Simulation summary

r²SCAN predicts that Ag1 Al2 Cu2 Pt3 (Pmmm) has a lattice parameter a of 3.916 Å, a b-axis length of 4.007 Å and a unit-cell parameter c of 7.163 Å.